{"formula": "TaNbTiCN2", "sg": "P1", "case": "2 + 2 superlattice", "xc": "GGA-PBEsol", "volume per atom [Å³ per atom]": 11.1}
{"formula": "InGaAsP", "sg": "Pmm2", "xc": "HSE06@PBE", "theoretical Eg [eV]": 1.04}